Computed values

[HSE06 hybrid DFT] monoclinic ThLi₂Cs₂O₄ in C2/m, monoclinic (remark: doubtful): harmonic mean of the directional hole effective masses = 2.562 mₑ
[DFT (PBEsol)] trigonal Rb₃ClBr₂ in P3̄m1, trigonal: harmonic mean of the directional hole effective masses = 1.694 mₑ, isotropic shear modulus μ (Hill approximation) = 7.39 GPa, VRH Young's modulus = 18.99 GPa, elastic tensor component C11 = 24.11 GPa, elastic tensor component C12 = 8.25 GPa
[DFT (PBEsol)] tetragonal ordered Ga₀.₂Al₀.₈Sb in I4̄, tetragonal: harmonic mean of the directional hole effective masses = 0.149 mₑ, isotropic shear modulus μ (Hill approximation) = 29.41 GPa, VRH Young's modulus = 74.55 GPa, elastic tensor component C11 = 86.86 GPa, elastic tensor component C12 = 33.65 GPa
[r2SCAN+rVV10] tetragonal Rb₂Mg₂SbBi in P4mm, tetragonal: harmonic mean of the directional hole effective masses = 0.473 mₑ
[DFT (PBEsol)] orthorhombic TiCa₄SiO₈ in Cmmm, orthorhombic (remark: doubtful): harmonic mean of the directional hole effective masses = 1.315 mₑ
[DFT-LDA] rhombohedral Ga₄MgP₄S in R3m, rhombohedral: harmonic mean of the directional hole effective masses = 0.234 mₑ
[DFT (PBEsol)] tetragonal Sr₃AsIBr₂ in P4/mmm, tetragonal: harmonic mean of the directional hole effective masses = 0.351 mₑ, isotropic shear modulus μ (Hill approximation) = 18.91 GPa, VRH Young's modulus = 47.14 GPa, elastic tensor component C11 = 75.05 GPa, elastic tensor component C12 = 6.69 GPa
[MGGAC] hexagonal RbBrF₂ in P6₃/mmc, hexagonal: harmonic mean of the directional hole effective masses = 3.276 mₑ
[MS1] rhombohedral CaBiSbTiO₆ in R3, rhombohedral: harmonic mean of the directional hole effective masses = 3.730 mₑ
[DFT-LDA] RbO in Immm, on the lattice of CsO: harmonic mean of the directional hole effective masses = 3.148 mₑ
[mTASK] Ba2SrMgS4 in Cmmm (remark: doubtful): harmonic mean of the directional hole effective masses = 0.697 mₑ
[r2SCAN meta-GGA] KLi2As in R3m (remark: doubtful): harmonic mean of the directional hole effective masses = 0.539 mₑ
[SCAN+rVV10] SrMgCdH6 in P312: harmonic mean of the directional hole effective masses = 0.651 mₑ
[DFT-LDA] Ag4Al4S5O3 in P1: harmonic mean of the directional hole effective masses = 1.240 mₑ, mixing energy relative to AgAlO₂ and AgAlS₂ in the Pna21 structure = 28.30 meV/atom
[DFT (PBEsol)] tetragonal MgKRbH₄ in I4mm, tetragonal (remark: doubtful): harmonic mean of the directional hole effective masses = 1.405 mₑ
[r2SCAN+rVV10+SOC] orthorhombic HgCs₂ClBr₃ in Immm, orthorhombic: harmonic mean of the directional hole effective masses = 0.563 mₑ